Computed values

LAK run on tetragonal MoNb₃CN₂ (I4mm) finished: N(E) within ~0.4 eV of E_F = 0.498 states/eV per atom